DFT results

HSE gives HfTiNbSn [P4mm] (+1.6% biaxial strain in the (001) plane, other dimensions held) a density of electronic states g(E) within roughly 0.2 eV on either side of the Fermi level of 0.458 states/eV per atom, a Fermi velocity averaged over the Fermi surface of 5.034 10⁵ m/s, a total energy per atom referenced to zero strain of 9.281 meV atom⁻¹ and a half-trace of the in-plane stress tensor (compression negative) of 4.491 GPa.